1. orthorhombic nickel aluminum arsenide Ni2AlAs (Pmc21), +2% biaxial strain in the (100) plane: PW91 DOS within ~0.2 eV of E_F 0.406 states/eV per atom, ΔE vs. the undeformed cell 4.507 meV per atom, average in-plane stress (σ_xx + σ_yy)/2 (tensile > 0) 2.627 GPa
2. monoclinic ordered Si0.5Sn0.5 (Pm): DFT (PBE) (remark: doubtful) DOS within ~0.2 eV of E_F 0.072 states/eV per atom
3. cubic niobium(III) nitride: WC (remark: doubtful) DOS within ~0.2 eV of E_F 0.436 states/eV per atom
4. hexagonal vanadium tungsten selenide VWSe4 (P-6m2), on the lattice of TaWSe4: PBE+D3(BJ) DOS within ~0.2 eV of E_F 0.215 states/eV per atom, spin polarization around the Fermi energy -42.05 %, largest local magnetic moment (spin contribution) 0.871 μ_B
5. tetragonal Ti-Ag compound Ti2Ag (I4/mmm), +2% biaxial strain in the (001) plane, other dimensions held: DFT (PBEsol) DOS within ~0.2 eV of E_F 0.661 states/eV per atom, mean carrier speed at the Fermi energy 3.458 10⁵ m/s, ΔE vs. the undeformed cell 9.963 meV per atom, average in-plane stress (σ_xx + σ_yy)/2 (tensile > 0) 4.661 GPa
6. orthorhombic Mn-Pt-Ni compound Mn2PtNi5 (Cmmm), +2% uniaxial strain along [100]: DFT (PBEsol) DOS within ~0.2 eV of E_F 1.067 states/eV per atom, spin polarization around the Fermi energy 10.49 %, largest local magnetic moment (spin contribution) 3.180 μ_B, ΔE vs. the undeformed cell 2.445 meV per atom, uniaxial tensile stress (negative in compression) 3.545 GPa
7. orthorhombic copper zinc hydride CuZnH4 (Cmmm): RPBE DOS within ~0.2 eV of E_F 0.189 states/eV per atom
8. cubic Nb-Rh compound NbRh3 (Pm-3m): DFT (PBE) DOS within ~0.2 eV of E_F 0.551 states/eV per atom, mean carrier speed at the Fermi energy 5.312 10⁵ m/s
9. tetragonal Co-Cu-Al compound CoCuAl2 (P4/mmm), +1.5% uniaxial strain along [100], other dimensions held: DFT (PBE) DOS within ~0.2 eV of E_F 0.355 states/eV per atom, mean carrier speed at the Fermi energy 6.117 10⁵ m/s, spin polarization around the Fermi energy 1.10 %, largest local magnetic moment (spin contribution) 0.554 μ_B, ΔE vs. the undeformed cell 1.767 meV per atom, uniaxial tensile stress (negative in compression) 3.048 GPa
10. trigonal Hf2ZrSe3Te3 (P3m1), +1% biaxial strain in the (0001) plane: LDA+SOC DOS within ~0.2 eV of E_F 0.245 states/eV per atom
11. monoclinic Pd2CoNiTi2Si2 (Pm): LAK DOS within ~0.2 eV of E_F 0.603 states/eV per atom
12. tetragonal strontium ruthenium tantalum oxide Sr2RuTaO6 (P4/mmm): DFT-LDA DOS within ~0.2 eV of E_F 0.362 states/eV per atom, spin polarization around the Fermi energy -11.34 %, largest local magnetic moment (spin contribution) 0.551 μ_B
13. Si5C3 (Pm), at 12 GPa: r2SCAN meta-GGA DOS within ~0.2 eV of E_F 0.214 states/eV per atom
14. Ni4AlSi (P-6m2): DFT (PBE) DOS within ~0.2 eV of E_F 0.546 states/eV per atom
15. TiZrBi2Br2, sheet: MS2 (remark: doubtful) DOS within ~0.2 eV of E_F 0.441 states/eV per atom
16. cubic Ag-Ni-Sn compound Ag2NiSn (Fm-3m): DFT (PBEsol) DOS within ~0.2 eV of E_F 0.496 states/eV per atom, mean carrier speed at the Fermi energy 6.535 10⁵ m/s